r²SCAN+D3(BJ) run on Bi4Sb2Se4Te5 (Cm), sheet, 2 layers finished: cleaving energy = 0.30 J/m²
r²SCAN+D3(BJ) run on Sb2Te5 (C2/m), sheet, 2-layer finished: cleaving energy = 0.24 J/m²
r²SCAN+D3(BJ) run on MoReS4 (Pc), sheet, 2-layer finished: cleaving energy = 0.48 J/m²
vdW-DF2 run on ruthenium monosulfide (P4/nmm), sheet, 4-layer finished: cleaving energy = 0.33 J/m²
r²SCAN+D3(BJ) run on InSbSe3 (Cmc21), sheet, layer number N = 1 finished: cleaving energy = 0.30 J/m²
r²SCAN+D3(BJ) run on CdCl2 (R-3m), sheet, 5 layers finished: cleaving energy = 0.21 J/m²
r²SCAN+D3(BJ) run on Bi2Sb4SeTe8 (C2/m), sheet, 2-layer finished: cleaving energy = 0.32 J/m²
r²SCAN+D3(BJ) run on Ni3GaTe2 (P63/mmc), sheet, 4-layer finished: cleaving energy = 0.56 J/m²
r²SCAN+D3(BJ) run on Mg2Al2S3Te2 (P-3m1), sheet, 2-layer finished: cleaving energy = 0.27 J/m²
r²SCAN+D3(BJ) run on TaMoS3Se (Pmc21), sheet, 1 layer finished: cleaving energy = 0.46 J/m²
r²SCAN+D3(BJ) run on Ac2SiBr2 (P-3m1), sheet, layer number N = 1 finished: cleaving energy = 0.20 J/m²
vdW-DF-C09 run on Te2Se (R3m), sheet, 2 layers finished: cleaving energy = 0.48 J/m²